At the DFT (PBEsol) level, NbHfCN [I-4m2] (remark: without LO-TO splitting) shows a highest optical phonon frequency at Γ of 657 cm⁻¹. At the DFT (PBEsol) level, SrTiF5 [C2/c] (remark: without LO-TO splitting) shows a highest optical phonon frequency at Γ of 570 cm⁻¹. According to PET-OMAD-S (machine-learned potential), MgPtO3 [Cmcm] (remark: without LO-TO splitting) has a highest optical phonon frequency at Γ of 686 cm⁻¹. At the DFT (PBEsol) level, In2B2PSb3 [R3m] (remark: without LO-TO splitting) shows a highest optical phonon frequency at Γ of 654 cm⁻¹. According to BEEF-vdW, rhombohedral graphite (C) (under +3.38% shear between [1-100] and [11-20]) (remark: without LO-TO splitting) has a highest optical phonon frequency at Γ of 1584 cm⁻¹. Measurements on unstrained C (diamond, Fd-3m) find a highest zone-centre phonon of 1331 cm⁻¹ (Raman). According to DFT (r2SCAN), Sc3CuO6 [P-1] (+3% biaxial strain in (010), no Poisson relaxation) (remark: without LO-TO splitting) has a highest optical phonon frequency at Γ of 647 cm⁻¹. According to AM05, BaCa2O3 [Immm] (on the lattice of BaSr2O3) (remark: without LO-TO splitting) has a highest optical phonon frequency at Γ of 327 cm⁻¹. At the optPBE-vdW level, L12 TiPd3 [Pm-3m] (remark: without LO-TO splitting) shows a highest optical phonon frequency at Γ of 205 cm⁻¹. At the DFT (r2SCAN) level, ordered Hg0.2Zn0.8S0.2Se0.8 [R3m] (remark: without LO-TO splitting) shows a highest optical phonon frequency at Γ of 317 cm⁻¹. According to hybrid DFT (HSE06), Ag6AsPS8 [Pm] (-2.4% uniaxial strain along [100]) (remark: without LO-TO splitting) has a highest optical phonon frequency at Γ of 535 cm⁻¹. According to DFT (r2SCAN), ordered MgS0.5Te0.5 [I-42d] (at a pressure of 2 GPa) (remark: without LO-TO splitting) has a highest optical phonon frequency at Γ of 357 cm⁻¹. At the HISS level, AgCo2Al3 [P4/mmm] (remark: without LO-TO splitting) shows a highest optical phonon frequency at Γ of 436 cm⁻¹.